formula & space group & system & functional & remark & surface energy per unit area [J/m²] \\
\hline
Al2GaCuRh2Hf3 & Amm2 & (010) face, 18.5 Å film & PET-OMAD-S (machine-learned potential) & - & 2.08 \\
rubidium superoxide (RbO2) & C2/c & (010) face, 9.0 Å film & LDA & doubtful: it includes the strain energy of another functional's geometry & 0.37 \\
Rh2Ta & Cmcm & (001) face, 7.8 Å film & HISS & doubtful: it includes the strain energy of another functional's geometry & 2.82 \\
RbInP & C2/m & (010) surface, 10.4 Å film & PBEsol & - & 0.51 \\
SnAg2Se3 & Fdd2 & (010) face, 19.2 Å film & LDA & doubtful: it includes the strain energy of another functional's geometry & 0.42 \\
Ag2Cr2SbS6 & C2/m & (010) face, 5.4 Å film & HSE06 & - & 0.59 \\
Mo6W3NbTa2 & Immm & (001) face, 20.1 Å film & HSE06 & doubtful: it includes the strain energy of another functional's geometry & 3.31 \\
ZnSr2GeN & P21/m & (010) face, 7.5 Å film & HSE06 & doubtful: it includes the strain energy of another functional's geometry & 0.91 \\
Au2Ca4Sr & P21/m & (001) face, 8.1 Å film & HSE12s+SOC & doubtful: it includes the strain energy of another functional's geometry & 0.51 \\
InZnMg & P-6m2 & (11-20) face, 13.9 Å film & LDA & doubtful: it includes the strain energy of another functional's geometry & 0.78 \\
vanadium monoxide (VO) & R-3m & (11-20) face, 7.9 Å film & PBEsol & doubtful & 1.71 \\
Cu4Pt5W & P4/mmm & (110) face, 7.8 Å film & EAM (force field) & - & 2.38 \\
Co3FeY2 & P63/mmc & (10-10) face, 8.8 Å film & HSE06 & doubtful: it includes the strain energy of another functional's geometry & 0.95 \\
Ga3VHf4 & I4/mcm & (101) face, 11.6 Å film & HSE06 & doubtful: it includes the strain energy of another functional's geometry & 2.01 \\
ZnMg2Si & Amm2 & (010) face, 9.7 Å film & r2SCAN & - & 0.95 \\
CoFe & Pm-3m & (110) surface, 7.9 Å film & EAM (force field) & - & 1.75 \\
beta-PbO2 & P42/mnm & (001) surface, 5.1 Å film & r2SCAN & - & 1.41 \\
Sc5MoN6 & C2/m & (010) surface, 9.3 Å film & PBEsol & - & 2.69 \\
Zn2CuRh3 & Cmmm & (010) face, 6.3 Å film & HSE06 & doubtful: it includes the strain energy of another functional's geometry & 1.72 \\
Pt2Ca5 & C2/c & (001) face, 3.7 Å film & SevenNet-l3i5 (machine-learned potential) & - & 0.47 \\
VInSe2 & P-6m2 & (11-20) face, 6.6 Å film & PBEsol & - & 0.90 \\
Ni2Y3Si2 & Immm & (100) face, 10.0 Å film & MACE-MPA-0 (machine-learned potential) & - & 1.43 \\
AlNaSi & P4/nmm & (100) face, 8.2 Å film & r2SCAN & - & 0.70 \\
CrMo4 & I4/m & (110) face, 14.6 Å film & r2SCAN+rVV10 & - & 3.67 \\
Sn4CdTe5 & I4 & (110) face, 7.0 Å film & r2SCAN+SOC & doubtful: it includes the strain energy of another functional's geometry & 0.23 \\
triiron aluminide (Fe3Al) & I4/mmm & (100) face, 4.0 Å film & HSE06 & doubtful: it includes the strain energy of another functional's geometry & 1.91 \\
Ta3Zn2N & P4132 & (001) surface, 6.9 Å film & WC & doubtful: it includes the strain energy of another functional's geometry & 2.96 \\
barium manganese fluoride (BaMnF4) & Cmc21 & (010) face, 15.1 Å film & r2SCAN & not the ground state & 0.38 \\
Pt2ScLaGe2 & P-3m1 & (10-10) face, 7.6 Å film & r2SCAN & doubtful: it includes the strain energy of another functional's geometry & 1.70 \\
Mg4La5Al & P4/mmm & (110) surface, 10.9 Å film & HSE06 & doubtful: it includes the strain energy of another functional's geometry & 0.83 \\
CuClI & P-1 & (100) surface, 16.2 Å film & HSE06 & doubtful: it includes the strain energy of another functional's geometry & 0.25 \\
inverse Heusler Mn2CoGe & F-43m & (110) surface, 4.0 Å film & PBEsol & doubtful: the run may have ended in a false, metastable or unconverged electronic or spin state & 2.25 \\